Computed values

With r2SCAN+rVV10, we obtain for a single Mo adatom on Cu(100) with Pb in a quarter of its top layer (remark: the adatom is metastable, as it's lower once it enters or rearranges the surface; functionals disagree on its spin; the added element's arrangement is assumed) a d_min(adatom–Cu) at the lowest-energy adsorption site of 2.51 Å, an adsorption height at the most stable site, measured from the clean surface's topmost atom of 1.12 Å, a Bader charge at the most stable site of 0.36 e and an adatom local spin magnetic moment, magnitude, by Hirshfeld analysis at the energetically most favourable site of 3.85 μ_B.